Calculated properties

Crystal, Symmetry, System, experimental value, Theory, Result
SnO2, "P3_121, #152", -, SnO2 (P42/mnm): bulk modulus = 205 GPa, MACE-MPA-0 (machine-learned potential), K0 5 GPa
Ge3C(11-20) surface, "P3m1, #156", 3.6 Å thick film, -, r2SCAN, mean density of states in a window of roughly ±0.2 eV centred on EF 0.141 states/eV per atom